Calculations on CsKRb2Mg4P4 (I4mm) with r²SCAN yield a low-frequency dielectric constant of 10.3.
With r²SCAN, we obtain for cubic calcium indium sulfide a low-frequency dielectric constant of 11.6.
With GGA-PBEsol, we obtain for Pb1 S1 Se2 Te1 Zn3 (Cm, #8) a low-frequency dielectric constant of 14.9.
With GGA-PBEsol, we obtain for C3 Lu2 N6 (R-3c, #167) (ε_[1-100] = -0.8%, uniaxial) a low-frequency dielectric constant of 8.9.